Computed values

## the aqueous equilibrium [Zr(OH)2(H2O)6]²⁺ + C5H8O2 ⇌ [Zr(C5H7O2)(OH)(H2O)4]²⁺ + 3 H2O, ligand, in any protonation state: acetylacetonate
ωB97M-V/SMD//B3LYP-D4 with no outer waters results
remark: not checked against measurements, and ωB97M-V/SMD's mean absolute error on binding constants is 8.1 log units
log10(Keq) at T = 25 °C: 8.5
standard reaction Gibbs energy at 25 °C: -48.3 kJ mol⁻¹